DFT results

When CoCrRh2 (No. 139) is calculated with PBEsol+DMFT, the largest lasting moment of a d shell in the paramagnet is 1.725 μB, the largest instantaneous moment of a d shell is 2.711 μB and the mass enhancement of the quasiparticles is 2.379.

When N substituting for C (next to 3 Ta and 3 Ti) in TaTi2C3 (P-3m1) (1 in 12) is calculated with PBEsol+DMFT, the largest lasting moment of a d shell in the paramagnet is 0.014 μB and the largest instantaneous moment of a d shell is 1.506 μB.